First-principles data

| Compound | Space group | System | Functional | Remark | Result |
|---|---|---|---|---|---|
| (100) palladium diphosphide surface | C2/c | P termination above Pd | r2SCAN | - | WF 5.25 eV |
| Be3 O4 Sr1 | P6̄2c | C on the O site, crystallographic site 2d, x/a = 2/3, y/b = 1/3, z/c = 0.25 | r2SCAN with HSE06 band edges | further charges may be stable | charge-state transition level (1+/0) referenced to the VBM 2.13 eV; charge-state transition level (1+/0) under the CBM 3.59 eV; charge-state transition level (0/1-) referenced to the VBM 3.93 eV; charge-state transition level (0/1-) under the CBM 1.80 eV; charge-state transition level (1-/2-) referenced to the VBM 4.98 eV; charge-state transition level (1-/2-) under the CBM 0.75 eV |
| kotoite (magnesium orthoborate) | - | B vacancy | r2SCAN with HSE06 band edges | further charges may be stable | charge-state transition level (2+/1+) referenced to the VBM 0.30 eV; charge-state transition level (2+/1+) under the CBM 6.96 eV; charge-state transition level (1+/1-) referenced to the VBM 2.51 eV; charge-state transition level (1+/1-) under the CBM 4.76 eV; charge-state transition level (1-/2-) referenced to the VBM 3.49 eV; charge-state transition level (1-/2-) under the CBM 3.78 eV |
| Li1 N3 Si2 | Cmc2₁ | Al on the Si site | r2SCAN with HSE06 band edges | further charges may be stable | number of unpaired electrons (q = 0) 1; number of unpaired electrons (q = -1) 0.00 |
| Ba₅V₂.₅Co₂.₅O₁₄ | C2/m | chemically disordered alloy | r2SCAN+U | - | E_mix -89.6 meV atom⁻¹; interaction parameter Ω -1.720 eV per shared site; total spin moment per atom 0.23 μB/atom; density ρ 5.77 g/cm^3; excess volume over the linear Vegard interpolation between end members 0.4 % |
| Na2 Pt1 Se2 | Cmc2₁ | Pt vacancy, optimal growth conditions for forming the defect | r2SCAN with HSE06 band edges | further charges may be stable | defect formation energy E^f for a mid-gap Fermi level 0.96 eV |
| (010) F1 O7 Sb3 surface | Cmmm | Sb termination above O | r2SCAN | - | isotropic surface stress f (tensile positive) 2.3 N/m |
| Bi7 O18 Ta3 | P1 | Cl on the O site, Wyck. 1a, frac. coords. 0.12 0.51 0.43 | r2SCAN with HSE06 band edges | - | luminescence band width at 300 K for capture of a hole by the defect with charge 0 0.65 eV |
| RhTaO4 | I41md | (100) surface, ending in O over RhTaO2, from the bulk band edges | r2SCAN | - | electron affinity 5.12 eV |
| (101) Be1 Mg1 Se2 surface | I4̄2d | half a layer of Se termination above Mg, from the bulk band edges | r2SCAN | - | ionization potential (IP) 6.25 eV |
| La4 Rh3 | I4̄3d | dilute-limit Zr incorporation | r2SCAN | it replaces La; with a chemical potential of -0.28 eV for the replaced atom | solution energy E_sol (elemental solute reference) 0.08 eV |
| LaVO4 | P21/c | Mo on V's site | r2SCAN with HSE06 band edges | - | luminescence band width at 300 K for capture of a hole by the defect with charge 0 0.73 eV |
| monoclinic hafnia | - | vacancy–Zr defect pair (V_Hf–Zr_Hf) | r2SCAN | Zr_Hf–v_Hf(-4) may not be converged; v_Hf(-4) may not be converged | E_bind (energy cost of separating the pair) for Zr_Hf (q = 0) + V_Hf (q = -4) ⇌ (Zr_Hf–V_Hf) (q = -4) 0.17 eV |
| iodyl disulfate | P2₁/c | H in an interstitial position | HSE06 | further charges may be stable | charge-state transition level (1+/1-) referenced to the VBM 3.08 eV; charge-state transition level (1+/1-) under the CBM 1.26 eV |
| (100) Ge3 La4 surface | I4̄3d | half a layer of Ge termination above 2 La | r2SCAN | - | outward displacement of the outermost Ge atoms relative to the slab centre -1.50 Å |
| 2H-MoS2 | P63/mmc | Hf on Mo's site | DD-RSH-CAM | - | ZPL position for hole capture by a center of charge -2 0.80 eV; relaxation energy for hole capture in charge state -2 0.02 eV; luminescence band maximum for radiative capture of a hole by the defect with charge -2 0.78 eV; luminescence band width at 300 K for capture of a hole by the defect with charge -2 0.07 eV |
| α-GeSe | Pnma | Se vacancy, in the growth that favours it most | r2SCAN+rVV10 with HSE06 band edges | - | defect formation energy E^f for a mid-gap Fermi level 2.04 eV |
| GdNiIn2 | Cmcm | (100) surface, ending in GdNiIn2 over GdNiIn2 | r2SCAN | - | WF 4.05 eV |
| Mo2SbO8 | P-3m1 | - | r2SCAN+U+rVV10 | - | vertical distance between the top and bottom atoms of a layer 6.93 Å; layer strain upon isolation from the bulk -0.2 %; layer-to-layer distance in the crystal 5.74 Å; closest interlayer contact distance 3.13 Å |
| indium(III) phosphide | - | Kᵢ migration, charge state +1 | r2SCAN | - | migration energy for three-dimensional diffusion 1.29 eV |
| Cs(C2HO4)(C2H2O4)·2H2O | P-1 | (-121) surface, ending in O over O and H, from the bulk band edges | HSE06 | - | electron affinity 2.90 eV |
| (011̄2) F6 Pb1 Pt1 surface | R3̄m | F termination above 2 F | r2SCAN | - | outward displacement of the outermost F atoms relative to the slab centre -0.14 Å |
| ZnVSF5 | P-1 | (010) surface, ending in 2 F (out of 3 F) over V | r2SCAN | - | WF 6.37 eV |
| (001) Ag1 Al4 In1 Te8 surface | C2 | half a layer of Te termination above Al, Te, Te and InAl, from the bulk band edges | r2SCAN+rVV10 | - | electron affinity 4.34 eV |
| Ti1 W7 | Im3̄m | neutral Ti vacancy, under titanium-rich conditions | r2SCAN | - | defect formation enthalpy ΔHf 4.77 eV |
| S6 Ta1 Ti2 | P3̄1m | - | r2SCAN+rVV10 | - | volume per atom 19.3 Å³ per atom |
| Ba8Hf3Sb4O24 | I4/mmm | (112) surface, ending in half a plane of Sb over Ba4O12, from the bulk band edges | HSE06 | - | electron affinity 0.72 eV |
| tetragonal zirconium dioxide | - | Nb on the Zr site | HSE06 | - | ZPL position for hole capture by a center of charge 0 3.89 eV; relaxation energy for hole capture in charge state 0 1.03 eV; average phonon energy for hole capture in charge state 0 71 meV; S (Huang–Rhys, lower bound) for h⁺ capture at q = 0 14.6; classical barrier height Eb for nonradiative h⁺ capture at q = 0 1.97 eV; luminescence band maximum for radiative capture of a hole by the defect with charge 0 2.85 eV |
| (112̄0) Al1 H1 Si1 Sr1 surface | P3m1 | Al1 H1 Si1 Sr1 termination above Al1 H1 Si1 Sr1 | r2SCAN | - | surface energy σ 1.00 J/m2 |
| scandium oxysulfide | P6₃/mmc | S vacancy | HSE06 | further charges may be stable | charge-state transition level (2+/1+) referenced to the VBM 1.80 eV; charge-state transition level (2+/1+) under the CBM 1.39 eV; charge-state transition level (1+/0) referenced to the VBM 2.41 eV; charge-state transition level (1+/0) under the CBM 0.77 eV |
| aluminum nitride | - | vacancy–Si defect pair (V_Al–Si_Al) | r2SCAN | - | charge-state transition level (2+/1+) referenced to the VBM -0.33 eV; charge-state transition level (1+/0) referenced to the VBM 0.76 eV; charge-state transition level (0/1-) referenced to the VBM 1.56 eV; charge-state transition level (1-/2-) referenced to the VBM 1.93 eV |
| caesium sulfate | Pnma | Ba on the Cs site, Wyckoff position 4c at (0.01, 0.25, 0.2) | r2SCAN with HSE06 band edges | further charges may be stable | charge-state transition level (1+/0) referenced to the VBM 5.34 eV; charge-state transition level (1+/0) under the CBM 1.68 eV |